First-principles data

Ac2O2(CO3) (space group Cmcm) by DFT (r2SCAN) => volume per atom 15.9 Å3/atom
MnPd6Pt2 (space group C2/m) by DFT (r2SCAN) => volume per atom 14.9 Å3/atom